Simulation summary

GdBiFe2O6 (space group Pmn21)
functional: HSEsol
formation energy: -2.1 eV per atom

K2HgSnTe4 (space group I-42m)
functional: r2SCAN+rVV10
formation energy: -0.7 eV per atom

Li2BaMg4 (space group I4/mmm)
functional: r2SCAN
formation energy: 0.0 eV per atom

TlSrSn2O6 (space group Fm-3m)
functional: r2SCAN+rVV10
formation energy: -1.9 eV per atom